triclinic Fe1 Pd1 Se4 (P-1, No. 2)
functional: r2SCAN+rVV10
remark: doubtful: it includes the strain energy of another functional's geometry
total energy with respect to the P21/c-ordered phase: 4.602 meV/atom